formula; space group; theory; electronic density of states near the Fermi level (within about 0.4 eV) [states/eV per atom]
intermetallic Au8Cd3; C2/m, #12; TM; 0.285